| crystal | space group | case | method | remark | pairwise interaction energy ΔE_int (positive = repulsive) [eV] |
|---|---|---|---|---|---|
| CdZn8Se9 | Cm | near configuration | HSEsol | doubtful: it includes the strain energy of another functional's geometry | 0.073 |
| Pd8ON15 | R-3 | close pair | LDA | doubtful: it includes the strain energy of another functional's geometry | 0.455 |
| Hg2Cd4Mg2AsTe7 | P1 | near configuration | PBEsol | - | -0.022 |
| Rh4BaSO7 | R-3m | far configuration | r2SCAN | - | -0.061 |